Simulation summary

We ran r2SCAN+rVV10 on a single aluminum adatom at the B-type step edge, with its triangular microfacet, on copper (111) (remark: this method missed its lab check on metal adatoms; one such structure, met by chance) and found that its adsorption energy vs. the gas-phase atom in the incorporated or restructured geometry is -4.450 eV.